First-principles data

## single HF molecule on freestanding graphene with a pore formed by removing one six-carbon ring and substituting N for the 6 edge atoms, at the top of the permeation barrier
r2SCAN+rVV10 results
centre-of-mass height above the mid-plane of the sheet: 0.02 Å
radial distance of the mass center from the surface normal through the defect center: 0.13 Å
acute angle between the line from the molecule's F to its H and the sheet's normal: 90 degrees
Bader charge q of the molecule: -0.06 e
shortest contact distance d_min from H in the molecule to N in the sheet: 1.81 Å
F-H bond length in the molecule: 0.947 Å